Computed values

* YbIn2Se4 [Cccm]: r²SCAN, with a core hole average Se 3d5/2 binding energy (core-hole method) 54.55 eV, largest Se 3d5/2 core-level shift between any two sites 0.02 eV
* Ca2Ga2O2Se3 [P-3m1]: r²SCAN, with a core hole average Se 3d5/2 binding energy (core-hole method) 54.44 eV, largest Se 3d5/2 core-level shift between any two sites 2.92 eV
* InSiHSe4 [P21], element: Se: r²SCAN, with a core hole average Se 3d5/2 binding energy (core-hole method) 53.89 eV, largest Se 3d5/2 core-level shift between any two sites 2.28 eV
* InGeHSe4 [P2], element: Se: r²SCAN, with a core hole average Se 3d5/2 binding energy (core-hole method) 53.83 eV, largest Se 3d5/2 core-level shift between any two sites 2.34 eV
* GaAl2Se3Br2 [P-3m1], element: Se: r²SCAN, with a core hole average Se 3d5/2 binding energy (core-hole method) 54.97 eV, largest Se 3d5/2 core-level shift between any two sites 2.15 eV